Calculated properties

We ran PBEsol on diffusion of the interstitial N along the Σ3 (112)[1-10] symmetric tilt grain boundary in CsCl-type NiAl (remark: not checked against measurements) and found that its segregation energy of the defect from the NiAl lattice interior (negative = trapped at the boundary) is -0.65 eV.